First-principles data

Ta4CoP [P4/mcc], (101) surface, 3.8 Å film | PBEsol+DMFT | largest lasting moment of a d shell in the paramagnet: 0.222 μB | largest instantaneous moment of a d shell: 1.469 μB | mass enhancement of the quasiparticles: 1.096
Pd5BiSe2 [I4/mmm], sheet, 3 layers | PBEsol+DMFT | largest lasting moment of a d shell in the paramagnet: 0.035 μB | largest instantaneous moment of a d shell: 0.776 μB | mass enhancement of the quasiparticles: 1.052
Mo2Ir5Pt [Amm2], tungsten substituting for molybdenum (site 2 of 2), 1 in 8 | PBEsol+DMFT | largest lasting moment of a d shell in the paramagnet: 0.096 μB | largest instantaneous moment of a d shell: 1.764 μB
IrNiO4 [P2/c], (001) surface, 10.0 Å film | PBEsol+DMFT | largest lasting moment of a d shell in the paramagnet: 0.995 μB | largest instantaneous moment of a d shell: 1.541 μB | mass enhancement of the quasiparticles: 3.103
Ni2SeS3 [P-3m1], atomically thin sheet, 2 layers | PBEsol+DMFT | largest lasting moment of a d shell in the paramagnet: 0.075 μB | largest instantaneous moment of a d shell: 1.111 μB | mass enhancement of the quasiparticles: 1.141
Fe2Si [P-3m1] | PBEsol+DMFT | largest lasting moment of a d shell in the paramagnet: 2.300 μB | largest instantaneous moment of a d shell: 2.572 μB
MgNiO3 [R-3] | PBEsol+DMFT | largest lasting moment of a d shell in the paramagnet: 0.000 μB | largest instantaneous moment of a d shell: 1.181 μB
WCr2PtN [P4/mmm], neutral carbon at an interstitial site, 40-atom cell | PBEsol+DMFT | largest lasting moment of a d shell in the paramagnet: 0.778 μB | largest instantaneous moment of a d shell: 2.157 μB
LiTl2FeF6 [Fm-3m], neutral interstitial fluorine, 30-atom cell | PBEsol+DMFT | largest lasting moment of a d shell in the paramagnet: 4.829 μB | largest instantaneous moment of a d shell: 4.845 μB
Mg2Ti3AlS8 [R-3m], neutral S vacancy (next to 1 Al, 1 Mg and 2 Ti), 28-atom cell | PBEsol+DMFT | largest lasting moment of a d shell in the paramagnet: 0.922 μB | largest instantaneous moment of a d shell: 1.697 μB
ScNbBi [Fmmm] | PBEsol+DMFT | largest lasting moment of a d shell in the paramagnet: 0.142 μB | largest instantaneous moment of a d shell: 1.732 μB | mass enhancement of the quasiparticles: 1.065
Ni4Zn [R-3m], neutral Zn vacancy, 35-atom cell | PBEsol+DMFT | largest lasting moment of a d shell in the paramagnet: 0.329 μB | largest instantaneous moment of a d shell: 1.040 μB
YFeF6 (110) surface [Fm-3m], 8.7 Å film | PBEsol+DMFT | largest lasting moment of a d shell in the paramagnet: 4.838 μB | largest instantaneous moment of a d shell: 4.853 μB
LiBa5Nb4O15 [R-3m] | PBEsol+DMFT | largest lasting moment of a d shell in the paramagnet: 0.215 μB | largest instantaneous moment of a d shell: 1.414 μB
Nb2W5C2N5 [P-6m2], phosphorus substituting for nitrogen (site 3 of 3), 20% P | PBEsol+DMFT | largest lasting moment of a d shell in the paramagnet: 0.000 μB | largest instantaneous moment of a d shell: 1.582 μB
Mn2CoAl [F-43m], Pd substituting for Al, 1 in 8 | PBEsol+DMFT | largest lasting moment of a d shell in the paramagnet: 3.247 μB | largest instantaneous moment of a d shell: 3.477 μB
Hf6ZrNbN8 [P3m1] | PBEsol+DMFT | largest lasting moment of a d shell in the paramagnet: 0.000 μB | largest instantaneous moment of a d shell: 1.582 μB
Fe5B2Si [Fmmm], aluminum substituting for silicon, 1 in 4 | PBEsol+DMFT | largest lasting moment of a d shell in the paramagnet: 0.893 μB | largest instantaneous moment of a d shell: 1.913 μB
MoFePt14 [P4/mmm] | PBEsol+DMFT (remark: doubtful: differences from other cells or methods may come from unequal k-meshes, smearings or other settings) | largest lasting moment of a d shell in the paramagnet: 2.709 μB | largest instantaneous moment of a d shell: 2.851 μB
FePd5 [Cmmm], (010) surface, 17.2 Å film | PBEsol+DMFT | largest lasting moment of a d shell in the paramagnet: 3.044 μB | largest instantaneous moment of a d shell: 3.145 μB
W4CoCuAl10 [P4/mmm], molybdenum substituting for tungsten (next to 8 Al and 4 Co), 6.25% Mo | PBEsol+DMFT | largest lasting moment of a d shell in the paramagnet: 1.195 μB | largest instantaneous moment of a d shell: 1.695 μB
VCr4Al, (101) film, about 8 Å thick, with W for the outermost Cr | PBEsol+DMFT | largest lasting moment of a d shell in the paramagnet: 0.301 μB | largest instantaneous moment of a d shell: 2.011 μB | mass enhancement of the quasiparticles: 1.183
RhSn2 [I4/mcm], arsenic substituting for tin, 6.25% As | PBEsol+DMFT | largest lasting moment of a d shell in the paramagnet: 0.060 μB | largest instantaneous moment of a d shell: 1.165 μB
HfFeIr2CoNiGa2 [I2_12_12_1] | PBEsol+DMFT | largest lasting moment of a d shell in the paramagnet: 2.412 μB | largest instantaneous moment of a d shell: 2.656 μB